First-principles data

## Hf2CSn MAX phase in P63/mmc, Pb substituting for Sn, 25% Pb
DFT (PBEsol) results
density of states within about 0.4 eV of the Fermi level: 0.361 states/eV per atom

## C1 N1 Zr2(110) in P4/mmm, 9.3 Å thick film
PET-OMAD-S (machine-learned potential) results
surface energy: 1.6 J/m²

## ordered Ge0.5Si0.5O2(110) in I41md, 8.6 Å thick film
SCAN results
computed smallest direct gap: 3.597 eV

## Sc2InAl2N5 in C2/m
DFT-LDA results
remark: doubtful: it includes the strain energy of another functional's geometry
formation energy: -1.5 eV per atom

## A15 Ti3Sb, Cd-on-Sb substitution, dopant: Cd, 25%
DFT (PBE) results
lattice constant a: 5.224 Å
mean distance from the doped site to its 12 nearest neighbours: 2.975 Å
change in volume per atom: 0.254 %

## B1 Ni6 Si2 in P-62m
DFT (PBEsol) results
formation energy: -0.6 eV per atom

## Bi1 Sb1 Se3, neutral Sb-on-Se antisite defect (next to 3 Sb) in a sheet, +1.5% equibiaxial in-plane strain on a 35-atom cell, with the pure elements as reservoirs
RPBE results
remark: doubtful: it includes the strain energy of another functional's geometry
formation energy: 1.2 eV

## ordered In0.5Al0.5Te in P-6m2
rev-vdW-DF2 results
volume: 34 Å³ per atom

## C3 Ge1 Si3 Sn1 in P3m1, Ga-on-Ge substitution, substitution level 1/4
SevenNet-0 (machine-learned potential) results
substitution energy: 0.1 eV

## Ga6P2As3Sb in P3m1
DFT (PBEsol) results
lattice constant a: 3.989 Å
lattice constant c: 19.79 Å

## Zn3CdS3Se in Amm2
MACE-MPA-0 (machine-learned potential) results
volume: 22 Å³ per atom

## indium monotelluride in P63/mmc, Cd-on-In substitution, -1.2% biaxial strain in the (0001) plane, 1/16 doping
PBE+D3(BJ) results
substitution energy: 0.4 eV

## CdO in Fm-3m, (001) surface, 7.0 Å film
DFT (PBEsol) results
density of states within about 0.2 eV of the Fermi level: 0.071 states/eV per atom

## ordered CdS0.5Te0.5 in P3m1, neutral interstitial Li, (0001) biaxial strain ε = -0.75% (indexed on the ordered crystal's axes), 36 atoms per cell, elemental reference states
DFT (PBEsol) results
formation energy: -0.4 eV

## In2TeSe in R3m
PBE+D3 results
bulk modulus: 25 GPa

## InAlPAs in R3m, Ge substituting for P, under +3% of biaxial strain in the (0001) plane (on the ordered crystal's own axes), 1 in 7
DFT (PBEsol) results
lattice constant a: 4.195 Å
lattice constant c: 19.82 Å
mean distance from the doped site to its 4 nearest neighbours: 2.556 Å
change in volume per atom: 0.433 %